Computed values

Calculations on F_i in amorphous In₂O₃ (at a site where it rests at charge -1 as a fluoride ion, with F bonded to In at 2.15 Å, In at 2.17 Å, Fermi level at the conduction band minimum, against ½F2) with HSE06 hybrid DFT (remark: a learned potential made the glass; not checked against measurements; one site in one model) yield a formation energy in charge state -1 of -2.51 eV.